Computed values

With r2SCAN+U, we obtain for VP2O7 (space group #14) an average QTAIM atomic volume of V of 6.7 Å^3, an average QTAIM atomic volume of P of 2.8 Å^3 and an average QTAIM atomic volume of O of 15.7 Å^3.

Calculations on SrPd5As3 (space group #63) with r²SCAN yield an average volume per atom of 19 Å3/atom.